Calculations on cubic RhMnTiHf (F-43m) with r²SCAN yield an average QTAIM atomic volume of Hf of 13.1 Å³, an average QTAIM atomic volume of Ti of 9.9 Å³, an average QTAIM atomic volume of Mn of 15.9 Å³ and an average QTAIM atomic volume of Rh of 21.6 Å³.
With r²SCAN, we obtain for orthorhombic Sc4Sb3As (Cmmm) a theoretical band gap Eg of 0.0 eV.
With r²SCAN, we obtain for tetragonal GaCu2BaGe (P4/nmm) a shear modulus G of 28.6 GPa, a Young's modulus of elasticity of 74.5 GPa, a negative ratio of transverse to axial strain of 0.30, a calculated density of 6.72 g/cm³, a bulk modulus of 61.9 GPa and an elastic anisotropy (universal index) of 1.3.
With r²SCAN+rVV10, we obtain for triclinic RbSiSe3 (P-1) an average Rb Bader charge of 0.82 e, an average Si Bader charge of 2.19 e and an average Se Bader charge of -1.00 e.
Calculations on NbRhIn (P63/mmc) with r²SCAN yield a position of the reflectivity dip of 670 nm and a reflectance at the dip minimum of 59 %.
With HSE06, we obtain for rhombohedral MgMnC2O6 (R-3) a maximum absolute site-projected moment within Mn spheres of 4.33 μ_B.
With r²SCAN, we obtain for La2In3Sn (Pmm2) a calculated density of 6.97 g/cm³.
With r²SCAN+rVV10, we obtain for monoclinic C15H14N4O (P21) a valence-band separation Ev1 − Ev2 of 0.07 eV.